DFT results

r2SCAN+rVV10 predicts that one Nb adatom at the triangular-microfaceted B step of the Cu(111) surface (remark: the adatom is metastable, as it's lower once it enters or rearranges the surface; functionals disagree on its spin) has an energy at the step's foot relative to the terrace of -1.033 eV.

r2SCAN+rVV10 predicts that a single Ag adatom at an A step (with a square microfacet) of Re(0001) has an energy at the step's foot relative to the terrace of -0.558 eV.

PBEsol predicts that a single Ru adatom at a close-packed step of Ag(100) (remark: the adatom is metastable, as it's lower once it enters or rearranges the surface) has an energy at the step's foot relative to the terrace of -0.488 eV.